According to DFT-PBE, SiGe (space group P-6m2) (-0.8% uniaxial strain along [11-20]) has a unit cell dimension c of 13.05 Å, a D_calc of 3.822 g/cm³, an average nearest-neighbor distance ⟨d_NN⟩ of 2.414 Å, a minimum distance from Si to its nearest neighbors of 2.390 Å, a longest Si–X distance (X = first-shell neighbor) of 2.435 Å and an average strain perpendicular to the loading direction of 0.139 %.
According to rev-vdW-DF2, SnCdO2 (space group P4mm) (remark: doubtful) has a unit cell dimension c of 4.411 Å.
At the DFT-PBEsol level, ordered Sn0.5Si0.5C (space group P-4m2) (under biaxial strain of -0.5% in the (100) plane) shows a unit cell dimension c of 4.695 Å, a D_calc of 5.548 g/cm³, an average nearest-neighbor distance ⟨d_NN⟩ of 1.976 Å, a minimum distance from Si to its nearest neighbors of 1.919 Å, a longest Si–X distance (X = first-shell neighbor) of 1.926 Å and an ε_zz (z normal to the (100) plane) of 0.220 %.
As measured, unstrained SrRuO3 (orthorhombic, Pnma) has a density of 6.484 g/cm³. At the DFT-PBEsol level, SrRuO3 (space group I4/mcm) (+3.6% uniaxial strain along [100]) shows a unit cell dimension c of 7.832 Å, a D_calc of 6.514 g/cm³, an average nearest-neighbor distance ⟨d_NN⟩ of 2.088 Å, a minimum distance from Ru to its nearest neighbors of 1.958 Å, a longest Ru–X distance (X = first-shell neighbor) of 1.995 Å and an average strain perpendicular to the loading direction of -1.132 %.